Computed values

With r2SCAN, we obtain for an Arᵢ center in CoAl (space group Pm3̄m) (most favorable position, Ar surrounded by 2 Co and 4 Al atoms) (remark: run without spin, though r2SCAN would give the crystal moments) a q_Bader(Ar) of -0.68 e and an Ar Bader volume of 12.8 Å^3.
With r2SCAN+rVV10, we obtain for one Ar atom in amorphous-phase MgAl₂O₄ (static geometry at the minimum-energy site of one simulation cell, centre 2.61 Å from the closest atom of the guest-free glass, closest contact Ar···O = 2.78 Å) (remark: a learned potential made the glass) a net atomic charge on Ar (Bader) of -0.04 e, a largest shift in position of a host atom of 0.19 Å and a strain energy of the glass network of 0.13 eV.